DFT results

Q: What does DFT-r2SCAN give for Pb2ZrTiO6 (P4/mmm) (remark: doubtful)?
A: The direction-averaged hole mass m_h (harmonic mean) is 0.487 m_e.